Computed values

When Ga1 La2 Pt6 [C2/m] is calculated with MACE-MPA-0 (machine-learned potential), the bulk modulus K is 138 GPa.
We ran LDA on the (101) surface of Pu2Pd2In [P4/mbm] (3.5 Å film) (remark: not the ground state) and found that its DOS near E_F (about ±0.2 eV) is 5.175 states/eV per atom, its spin polarization near E_F is 91.14 % and its largest atomic spin magnetic moment is 5.362 μ_B.
We ran HSE06+D3(BJ) on neutral Se_Pt (site 2 of 2) in Pt3 Se8 Ti1 [P-3m1] (36-atom supercell, referenced to the pure elements) (remark: doubtful: it includes the strain energy of another functional's geometry) and found that its formation energy is 2.05 eV.
We ran vdW-DF3-opt1 on Ca1 Ir1 Rh1 Sn2(100) surface [P4/nmm] (d_slab = 4.4 Å) (remark: doubtful) and found that its DOS near E_F (about ±0.2 eV) is 0.662 states/eV per atom.
When a sheet of NdBr3 [Cmcm] (2 layers) is calculated with rVV10+SOC, the largest atomic spin magnetic moment is 2.905 μ_B and the largest magnitude of the atomic orbital moment μ_L is 1.200 μ_B.
When Al3 Ga1 La4 [C2/m] is calculated with PET-OMAD-S (machine-learned potential), the highest zone-center phonon frequency of the computed cell is 301.8 1/cm and the formation energy referenced to the Cmcm phases of LaAl and LaGa is 11.72 meV/atom.
We ran MACE-MPA-0 (machine-learned potential) on Au4 Hf3 In2 Zr1 [Amm2] and found that its volume is 20.5 A^3/atom.
We ran PET-MAD-S 1.6 (machine-learned potential) on neutral V_Pd (next to 12 Au) in Au7 Pd3 [C2/m] (30-atom host supercell, Au-rich regime) and found that its formation energy is 0.56 eV.
When TaSn2S4Se2 [P-3m1] is calculated with HSE12s, the DOS near E_F (about ±0.4 eV) is 0.194 states/eV per atom.
We ran PET-OMat-S (machine-learned potential) on a neutral Ti vacancy in ZrTi2V3C6 [P-1] (24-atom cell, from the pure elements) and found that its formation energy is 6.30 eV.
We ran r²SCAN on Fe1 Pt2(10-10) surface [P-62m] (d_slab = 12.7 Å) and found that its work function is 5.05 eV.
When the (010) surface of Ba5Ca [Amm2] (8.5 Å film) is calculated with r²SCAN, the ⟨d_NN⟩ is 4.292 Å, the distance between the top and bottom atomic planes of the slab is 7.274 Å and the shortest nearest-neighbor distance is 4.161 Å.